Compound, Space group, Case, Method, Result
NiPtAl2, P4/mmm, -, DFT (r2SCAN), a-axis length 4.057 Å; lattice constant c 3.203 Å; ρ 9.692 g/cm³; mean NN distance 2.585 Å; d_min(Ni–first shell) 2.585 Å; longest Ni bond length in the first coordination shell 3.203 Å
Lu2AlNbO7, Cm, biaxially strained by +0.8% in the (001) plane, DFT (r2SCAN), a-axis length 6.720 Å; unit cell dimension b 9.243 Å; lattice constant c 5.156 Å; ρ 6.149 g/cm³; mean NN distance 1.881 Å; d_min(Al–first shell) 1.779 Å
Zr2NiSbP, P63/mmc, +1.2% biaxial strain in the (0001) plane, DFT (r2SCAN), a-axis length 3.887 Å; lattice constant c 14.19 Å; ρ 7.045 g/cm³; mean NN distance 2.605 Å; d_min(Sb–first shell) 2.905 Å; longest Sb bond length in the first coordination shell 2.905 Å
Nb2Pt3, P3m1, at 12 GPa, DFT (r2SCAN), a-axis length 2.799 Å; lattice constant c 22.93 Å; ρ 16.47 g/cm³; mean NN distance 2.734 Å; mean bond length between the Nb site and its 12 nearest neighbours 2.809 Å
HfSi4C5, R3m, -, DFT (r2SCAN), a-axis length 3.168 Å; lattice constant c 39.35 Å; ρ 5.111 g/cm³; mean NN distance 1.911 Å
ordered Hf0.75Zr0.25S2, R-3m, -, r2SCAN+D3(BJ), a-axis length 7.272 Å; lattice constant c 17.94 Å; ρ 5.355 g/cm³; mean NN distance 2.537 Å
Fe3PtPdNi7, Fmmm, -, DFT-PBEsol, a-axis length 7.157 Å; unit cell dimension b 7.191 Å; lattice constant c 21.40 Å; ρ 10.61 g/cm³; mean NN distance 2.497 Å
Fe2CoAl2Ga2, Fmmm, biaxially strained by -1.5% in the (001) plane, DFT (r2SCAN), a-axis length 5.602 Å; unit cell dimension b 7.794 Å; lattice constant c 8.026 Å; ρ 6.900 g/cm³; mean NN distance 2.400 Å; d_min(Fe–first shell) 2.400 Å